Simulation summary

- zincite (zinc oxide), Ru at the Zn position (Ru(Zn)), μ_tot(q = +3) = 1 μB, μ_tot(q = +2) = 0 μB: DD-r2SCAN (2+/3+) thermodynamic transition level above the valence band edge 0.60 eV, (2+/3+) thermodynamic transition level below the conduction band edge 2.75 eV
- diamond cubic silicon, substitutional Tc (Tc(Si)), μ_tot(q = 0) = 1 μB, μ_tot(q = -1) = 0 μB: HISS (remark: this method missed its lab check) (−/0) thermodynamic transition level above the valence band edge 0.78 eV, (−/0) thermodynamic transition level below the conduction band edge 0.64 eV [experiment: Si (Fd-3m): defect level below the conduction band = 0.07 eV (for Tc, acceptor)]
- rhombohedral barium titanate [R3m, rhombohedral], As at the O position (As(O)): r2SCAN with HSE06 band edges (remark: an unsure finite-size correction; the host's gap is unsure; this method missed its lab check) (5+/7+) thermodynamic transition level above the valence band edge 0.99 eV, (5+/7+) thermodynamic transition level below the conduction band edge 2.97 eV
- cubic yttrium oxide, Y vacancy defect (Vac(Y)), Y site in a shell of 6 O, mean radius 2.28 Å, charge states +1 and 0 with net moments of 2 μB and 1 μB respectively: HSE (0/+) thermodynamic transition level above the valence band edge 0.90 eV, (0/+) thermodynamic transition level below the conduction band edge 4.75 eV
- wurtzite gallium nitride, Si-Li pair (Si(Ga)–Li(Ga)), ground-state configuration in each charge state: r²SCAN (remark: not checked against measurements) (−/0) thermodynamic transition level above the valence band edge 0.37 eV, pressure coefficient of ε(0/-1) − EV -6 meV/GPa, pressure coefficient of the energy separation from the (0/-1) level up to the CBM 42 meV/GPa
- anatase titanium dioxide, Y-N pair (Y(Ti)–N(O)), ground-state configuration in each charge state: HSE (remark: the pair may not be bound; its two charges lie on unlike sites or axes; not checked against measurements) (2−/+) thermodynamic transition level above the valence band edge 2.46 eV, pressure coefficient of ε(+1/-2) − EV -6 meV/GPa, pressure coefficient of the energy separation from the (+1/-2) level up to the CBM 4 meV/GPa
- monoclinic gallium oxide, Sb at the Ga position (Sb(Ga)), Ga site in a shell of 6 O, mean radius 2.00 Å, charge states +2 and +1 with net moments of 0 μB and 1 μB respectively: HISS (remark: one charge is never the lowest (negative U); this method missed its lab check) (+/2+) thermodynamic transition level above the valence band edge 4.66 eV, (+/2+) thermodynamic transition level below the conduction band edge 0.73 eV
- α-alumina, Hg at the Al position (Hg(Al)), μ_tot(q = +2) = 1 μB, μ_tot(q = +1) = 2 μB: DD-r2SCAN (+/2+) thermodynamic transition level above the valence band edge 1.03 eV, (+/2+) thermodynamic transition level below the conduction band edge 9.12 eV